| compound | symmetry | system | theory | remark | result |
|---|---|---|---|---|---|
| bare GaN(10-10) | - | surface Ga atom (bonded to 4 N, and to Al of the adsorbate; 1.1 Å below the adsorbate-free surface's top heavy atom) beside reacted AlEt3 (split into C2H5Al (on Ga and N) and 2 × C2H5 (on Ga)), coverage 1.01 per nm² | r2SCAN+rVV10 | other products may be lower | smallest bond length d(Ga–N) 1.86 angstrom; length of the longest gallium–nitrogen bond 1.96 angstrom; gallium–aluminum bond distance to the adsorbate 2.45 angstrom |
| bare (101) surface of anatase TiO2 | - | reaction Ta(NMe2)5 → Ta(NMe2)4* + NMe2* (dissociative adsorption), surface cell area 1.16 nm² | rev-vdW-DF2//r2SCAN+rVV10 | r2SCAN+rVV10 missed its lab check on barriers; a lower path may exist; crowded by its periodic images | activation energy from the adsorbed state 0.67 eV; TS energy vs. separated reactants -0.38 eV; energy barrier of the reverse step 0.92 eV; overall activation energy, largest rise from any state to a later one 0.67 eV |
| reaction Co(EtCp)* + O* → Co(cyclo[C(CHCH3)CHCHCHCH])* + OH* on Co(0001) | - | - | harmonic transition-state theory on optB88-vdW//rev-vdW-DF2 | the same calculation in rev-vdW-DF2 missed its lab check on barriers; an adsorbate's ring lies on the surface, and has nearly left its metal | log10 of the reverse rate constant in s⁻¹ at 300 °C, per site at unit coverages 9.4 |
| thermal ALD of CuAl on Al/Cu-terminated η2-CuAl(001) (axes b < c < a) from Cu(acac)2, then Al(CH3)2Cl, then H2 | - | doses: 10 Pa for 2 s then 100 Pa for 10 s then 100 Pa for 10 s, with 5 s purges, acac: acetylacetonate | a mean-field microkinetic model on RPBE//rev-vdW-DF2 (worse than guessing on published processes) | this model missed its lab check; growth from the precursor alone may be false; the precursor already loosens a ligand as it lands; the model has no sink for the precursor's carbon, so any that stays limits growth; saturation is unsure, as dense layers rebuild the surface; the cycles deposit an excess of the co-reactant's metal, with solid Al2O3 favoured | net Al gain per ALD cycle at a substrate temperature of 300 °C 1.5 atoms/nm²; net Cu gain per ALD cycle at a substrate temperature of 300 °C 0.00 atoms/nm²; net Al gain per ALD cycle at a substrate temperature of 400 °C 130 atoms/nm²; net Cu gain per ALD cycle at a substrate temperature of 400 °C 0.00 atoms/nm² |
| (Na, Sc) co-doped layered hexagonal ZnO with 8.33% Na and 8.33% Sc on the cation sites, layers held flat | - | fully relaxed, single Zn40Na4Sc4O48 SQS | r2SCAN+rVV10 | - | mean net Bader charge of Zn 1.30 e; mean net Bader charge of Na 0.85 e; mean net Bader charge of Sc 2.05 e; mean net Bader charge of O -1.33 e |
| isolated Cr adatom at the B-type step (triangular microfacet) on Ag(111) | - | - | transition-state theory on PBEsol with r2SCAN+rVV10's prefactor | the same calculation in r2SCAN+rVV10 missed its lab check on barriers | k_edge per path for hopping along the step foot (T = 25 °C) 4.1e+07 s⁻¹; k_edge per path for hopping along the step foot (T = 100 °C) 3.6e+08 s⁻¹; k_edge per path for hopping along the step foot (T = 250 °C) 4.2e+09 s⁻¹; k_edge per path for hopping along the step foot (T = 400 °C) 1.7e+10 s⁻¹ |
| Ge | - | Si–As defect pair (SiGe–AsGe), at the measured lattice, charge +1, C3v symmetry, local vibrational mode: the highest of 2, 2-fold degenerate | HSE06 hybrid DFT | - | harmonic vibrational frequency (64-site supercell, single k-point) 396 cm⁻¹ |
| InP | - | Ga substitutional on P (GaP), charge 0, spin 1, about C3v symmetry, nucleus: In with 4 P at 2.56 Å, 4.92 Å from the atom with the most spin, mean of 3 alike | HSE06 hybrid DFT | the ground state is unsure | spin density integrated over the atom's Voronoi cell -0.002 electrons; local s-channel spin population (PAW-sphere projection) -0.001 electrons; site-projected net spin of p character (PAW sphere) -0.003 electrons; d-projected spin magnetization within the atom's PAW sphere 0.001 electrons |
| gas-phase dissociative electron attachment e⁻ + As(NH2)(NHtBu)2 → As(NHtBu)2 + NH2⁻ | - | - | B2GP-PLYP-D3(BJ)//ωB97X-D3(BJ) | not checked against measurements | thermochemical threshold at 0 K 2.26 eV |
| amorphous 5:1:3 indium-gallium-zinc oxide | - | Zn atom (neighbours O at 2.03, 2.06, 2.08 and 2.13 Å; H at 1.68 Å; nearest metal In at 2.88 Å; 1.68 Å from the defect) at interstitial H (charge -1; as H on metal; nearest metals Zn at 1.7 Å, In at 1.9 Å, In at 2.7 Å, In at 3.3 Å and Ga at 3.3 Å) | r2SCAN meta-GGA | such values missed their lab check; a learned potential made the glass; usually not the lowest form at this charge | zinc-67 quadrupolar coupling C_Q 16.0 MHz; quadrupolar asymmetry parameter ηQ 0.55 |
| monoclinic ZrO2 | P2_1/c, No. 14 | Sc–Cl defect pair (ScZr–ClO), charge -1, spin 1/2, on the O site with 3 Zr at a mean 2.09 Å, about C1 symmetry, nucleus: Zr with 7 O at 2.03 to 2.30 Å, 4.0 Å from the atom with the most spin | PBEsol on HSE06 geometries | hardly checked against measurements for such a metal; the orbital term is left out, and may be large; the isotropic part lacks core polarization | Zr-91 spin-dipolar hyperfine constant A_dip (A∥ = A_iso + 2A_dip) 1.24 MHz |
| In-Ga-O in the amorphous phase (In:Ga at. ratio 2:1) | - | O atom (neighbours Ga at 2.04 Å (which has 5 O), In at 2.25 Å (6 O), In at 2.28 Å (6 O), In at 2.32 Å (6 O)), defect-free, melt-quenched sample 6, broadened by 1 eV, energy scale aligned to the experimental peak of ZnO | r2SCAN with a full core hole | not checked against measurements; a learned potential made the glass | σ_peak (O K-edge absorption, 1st of 2 peaks) 1.08 Mb; absolute height of the 2nd of 2 peaks in the oxygen K-edge absorption spectrum 0.81 Mb |
| reaction Ta(CH3)3Cl2* → Ta(CH2)(CH3)2Cl2* + H* on Si-terminated TaSi2(10-12) precovered with 3.9 N(CH3)2 per nm² | - | 1.53 nm² surface supercell | rev-vdW-DF2 | this method missed its lab check on clean surfaces' barriers; the surface itself rearranges; the layer rearranges into a higher form than its reference, and a lower one may exist; getting through the layer probably has a higher barrier; it binds differently on the clean surface | transition-state energy relative to that on the clean surface, both referenced to the gas phase 1.93 eV |
| gaseous SbMe2(NEt2) | - | name: (diethylamido)dimethylantimony | CCSD(T)//ωB97X-D3(BJ) | not checked against measurements | vertical IP 7.69 eV; AIE 7.16 eV |
| oxygen vacancy with incorporated nitrogen near the interface between amorphous Al2O3 and the amorphous InGaZnO4 beneath it | - | distance from interface 1 into the amorphous Al2O3: 0.6 Å | HSE06 hybrid DFT | one site in one model; shallow levels aren't counted; the passivant doesn't stay bonded at the defect; includes a wider rearrangement of the stack; a more oxidized form may be more stable; its depth differs with its charge | equilibrium trap charge state with EF at Ev of a-InGaZnO4 5 e |
| free-standing (001) slab of antipolar orthorhombic (Pbca) ZrO2 with 6 cation layers | - | indexed on a 10.1 × 5.3 × 5.1 Å cell, clean surfaces, 1 La substituting for Zr and 1 interstitial H per 53 Å² cell, dopants in the surface cation layer | r2SCAN+rVV10 | not checked against measurements; includes a lasting rearrangement of the host | solution energy relative to hexagonal La2O3, H2O and monoclinic ZrO2 -2.260 eV per La; Δ(E_vac,near − E_vac,far) on doping (faces near to and far from the dopants) -0.38 eV |
| TiC | Fm-3m, No. 225 | vacancy-assisted Li migration, substitutional on the Ti site, paired with V_Ti | r2SCAN meta-GGA | not checked against measurements; a lower path may be missing; activation energies built on it missed their lab check | activation energy for migration in three dimensions 5.24 eV; peak energy of the highest impurity–vacancy exchange step, measured from the most strongly bound impurity–vacancy pair 4.71 eV |
| Ge dangling-bond centre with two Ge and one Si neighbours near the interface of SiO2 and relaxed Si0.25Ge0.75(001) | - | 0.5 Å into the Si0.25Ge0.75 from interface 2, total charge 0, reaction: Ge• + HCl → Ge-Cl + H | r2SCAN + harmonic transition-state theory | one path at one site in one model; the released atom ends up bonded, not free; more than one step, with one saddle converged; only H's modes are counted; no tunnelling; not checked against measurements | kr,H/kr,D at 125 °C 2.4; kr,H/kr,D at 400 °C 1.8 |
| the reaction SiH2I2* → SiH2I* + I* on Ru/Si-terminated CsCl-type RuSi(110) precovered with 14.4 Si per nm² | - | 0.97 nm² cell | r2SCAN+rVV10//rev-vdW-DF2 | the same calculation in rev-vdW-DF2 missed its lab check on clean surfaces' barriers; the surface itself rearranges | reverse reaction barrier with respect to separately adsorbed products 1.34 eV |
| GaF3(01-12) surface at its five-coordinated site | - | ligand transfer F* + AlCl(CH3)2 → Cl* + AlF(CH3)2, which hands Cl to a top Ga atom (originally bonded to 5 F), surface unit cell of 2.01 nm² | ωB97M-V//r2SCAN+rVV10 | not checked against measurements | energy of the most strongly bound state found relative to the separated reactants -3.05 eV |
| HfZrO4 | Pc | Ag on Hf's site, polar orthorhombic phase, Hf and Zr in alternate (001) planes, charge -2, spin 1/2, about C1 symmetry, nucleus: O with 1 Hf at 2.06 Å, 1 Zr at 2.06 Å and 1 Ag at 2.10 Å, 2.1 Å from the atom with the most spin | PBEsol on HSE06 geometries | - | a_iso(¹⁷O) -47.7 MHz; A_dip(¹⁷O) (A∥ = A_iso + 2A_dip) -20.7 MHz; oxygen-17 quadrupole coupling constant (QCC) -3.62 MHz; spin density integrated over the atom's Voronoi cell 0.133 electrons |
| In2O3 (amorphous) | - | reaction In-O + H2 → In-H + H-O of one molecule with one In-O bond, at one representative 2.23 Å In–O bond, attacked In coordinated by 6 O, leaving O by 4 In at 101°, 103° and 114° to that bond | r2SCAN+rVV10 | a learned potential made the glass; other bonds change too; reducing the cations instead may be far more favourable | change in zero-point energy on reaction (from the free molecule and the empty glass) 0.21 eV |
| gas-phase reaction Al(CH3CH(CH3)O)(CH3)2 + Si(NH2)(OSiH3)3 → Al(CH3CH(CH3)O)(CH3)(NH2) + Si(CH3)(OSiH3)3 | - | second reactant: a molecular model of an amino group on oxide; surface modeled: silicon oxynitride | r2SCAN-D4//ωB97X-D3(BJ) | not checked against measurements | enthalpy change of the reaction at 298 K -30.9 kJ mol⁻¹ |
| wurtzite ZnO | P63mc | interstitial Ni, charge +2, 2 unpaired electrons, no free-carrier scattering, 1e20 defects/cm³ | PBEsol (partly with r2SCAN force constants) + T-matrix and Boltzmann transport | the same calculation in r2SCAN missed its lab check on dopants that give free carriers; the defect's scattering is probably a little low; leaves out scattering by the defect's spin or reorientation; the longest shear waves are probably too slow | mean defect-induced phonon scattering rate at 0.5 THz 0.040 ns⁻¹; mean defect-induced phonon scattering rate at 1 THz 0.72 ns⁻¹ |
| intermediate in the aqueous cleavage of the Si-O bond of Si(OH)2-O in the ring Si(OH)2O(SiH2O)4 (a cluster model of SiO2) by H2F3⁻ | - | 3 further explicit waters, etchant at 1 mol/L, associative path; at this point: adduct | B3LYP-D4/C-PCM | - | internuclear distance of the scissile Si–O bond to the leaving group 1.716 angstrom; new Si–F bond length 1.812 angstrom; ∠(new bond, bond to LG) 178 deg |
| reaction SiH3Cl* → SiH2Cl* + H* on Si-terminated Mo3Si(110) precovered with 3.7 N(CH3)2 per nm² | - | 1.35 nm² surface supercell | r2SCAN+rVV10//rev-vdW-DF2 | the same calculation in rev-vdW-DF2 missed its lab check on clean surfaces' barriers; an adsorbed state may be short-lived; the layer rearranges into a higher form than its reference, and a lower one may exist; the search may have missed a lower arrangement of the layer | energy barrier for the surface reaction from the adsorbed initial state 0.29 eV |
| single Re atom adsorbed on clean MgO(100) | - | - | rev-vdW-DF2 | the same calculation in r2SCAN+rVV10 missed its lab check on metal adatoms | E_ads (vs. isolated atom, negative = bound) -0.953 eV |
| (101) surface of α-cristobalite SiO2 with 4.9 Q³ silanols/nm² | - | band of the antisymmetric deformation of CH3 bonded to Si (6 modes per cell) at the reacting site before the step O-SiMe3* + SiH2(NEt2)2 → O-SiH2(NEt2)* + SiMe3(NEt2) (earlier: SiMe3(NMe2) binds at O-H and loses NMe2 as HNMe2), 1.6 nm² supercell | r2SCAN+rVV10 | such values missed their lab check in r2SCAN+rVV10 | min. harmonic freq. in the band 1434 cm⁻¹; highest harmonic frequency in the band 1465 cm⁻¹; harmonic frequency (E ⊥ surface) 1460 cm⁻¹; harmonic wavenumber for an electric field parallel to the surface 1449 cm⁻¹ |
| reaction AlH2(EtCp)* → AlH2* + (EtCp)* on Al-terminated NiAl(100) | - | - | harmonic transition-state theory on rev-vdW-DF2 | this method missed its lab check on barriers; an adsorbate's ring lies on the surface, and has nearly left its metal; the barrier may be far too high, as the top wasn't joined to the reactant; no saddle, as the path falls straight to the products | log10 k_fwd (s⁻¹) at 200 °C 10.6; log10 k_fwd (s⁻¹) at 300 °C 11.2; log10 k_fwd (s⁻¹) at 400 °C 11.7 |
| AlN | - | N–S defect pair (N_i–S_N), global-minimum configuration found for each charge state | DD-r2SCAN | not checked against measurements | lowest eigenvalue of the elastic dipole tensor in charge state 0 (positive for lattice expansion) 21.9 eV; median of the three elastic dipole tensor eigenvalues for the defect with charge 0 (positive when the crystal tends to expand) 22.6 eV; largest principal value of the elastic dipole tensor in charge state 0 (positive for lattice expansion) 33.1 eV |
| gas-phase reaction Ru(EtCp)(dmpd) + SiH(NH2)3 → RuH(EtCp) + Si(NH2)3(CH(C(CH2)(CH3))2) | - | second reactant: a molecular model of a hydride on nitride; surface modeled: silicon nitride; dmpd: 2,4-dimethylpentadienyl | r2SCAN-D4//ωB97X-D3(BJ) | not checked against measurements; DFT didn't confirm the whole path; the saddle lies below the separated products; part of the path wasn't followed, so the barrier may be higher | H(TS) − ΣH(isolated reactants) at 298 K for the singlet path 117.8 kJ mol⁻¹ |
| alpha-Al2O3 | R-3c | Si on Al's site next to interstitial H, net spin 1 μB at charge -1 and 0 μB at charge -2, in a metastable form at charge -2 | HSE06 hybrid DFT | - | (-1/-2) CTL above the VBM 7.14 eV; (-1/-2) CTL below the CBM 0.98 eV |